{"compound": "HfO4Zr", "space_group": "#7", "system": "C_O-Si_Hf pair, polar orthorhombic phase, Hf and Zr in alternate (001) planes, charge +2, at a 4-fold site of O, C1 symmetry", "method": "HSE06 at r2SCAN's lattice", "mean C–O distance (defect C to 2 O neighbours) [Å]": 1.458, "mean Si–O distance (defect Si to 2 O neighbours) [Å]": 1.702}